Sc3Cu2Ga2 [Immm, #71] by DFT (r2SCAN) → mean Bader charge on scandium atoms 1.49 e, mean Bader charge on copper atoms -0.86 e, mean Bader charge on gallium atoms -1.38 e
SrPdCd2 [Cmcm, #63] by DFT (r2SCAN) → mean Bader charge on strontium atoms 1.35 e, mean Bader charge on palladium atoms -0.94 e, mean Bader charge on cadmium atoms -0.21 e
MgPdCuAu [Pmmm] by DFT (r2SCAN) → mean Bader charge on magnesium atoms 1.62 e, mean Bader charge on palladium atoms -0.69 e, mean Bader charge on copper atoms 0.02 e, mean Bader charge on gold atoms -0.95 e
ScCo2RhB [P4/mmm, #123] by DFT (r2SCAN) → mean Bader charge on scandium atoms 1.63 e, mean Bader charge on cobalt atoms -0.20 e, mean Bader charge on rhodium atoms -0.85 e, mean Bader charge on boron atoms -0.38 e